Simulation summary

According to r2SCAN meta-GGA, KNaLaNbO5 in P4/nmm, tetragonal has an E_form of -2.93 eV per atom. According to r2SCAN meta-GGA, USi in Pnma, orthorhombic has a maximum local magnetic moment of 2.56 μB, a net magnetization of 0.90 T, a magnitude of the spin polarization at the Fermi level of 45 % and an energy of the lowest non-ferromagnetic order relative to the ferromagnetic state of 12 meV per magnetic atom. At the GGA-PBE level, Er3O3ICl2 in C2/m, monoclinic (remark: 4f levels left out) shows a calculated bandgap energy of 4.60 eV. At the GGA-PBE level, K2AgBSe4 in P-1, triclinic shows a crystal density of 3.03 g/cm³, a decomposition energy (negative if stable) of 18 meV atom⁻¹ and a cohesive energy per atom of 3.22 eV per atom. According to r2SCAN meta-GGA, alpha-MgSO4 has an E_form of -2.12 eV per atom. In the lab, it shows a formation enthalpy of -1284.9 kJ/mol (298 K). At the HSE06 hybrid DFT level, Ba2TaO3N in Immm, orthorhombic shows a magnetic moment of 0.00 Bohr magnetons per atom. At the r2SCAN+U level, V7O8 in C2, monoclinic shows an E_form of -2.25 eV per atom. At the GGA-PBE level, HfMoSi in P-62m, hexagonal shows a crystal density of 10.08 g/cm³, a decomposition energy (negative if stable) of 74 meV atom⁻¹, a cohesive energy per atom of 6.38 eV per atom and a density of states at the Fermi energy of 1.18 per eV per atom.